r2SCAN+rVV10 run on As1 Ca1 Ge2 P1 [P2/m] finished: volume = 21.3 Å^3/atom
r2SCAN meta-GGA run on Al1 B2 N3 [I4̄m2], at 12 GPa finished: volume = 7.0 Å^3/atom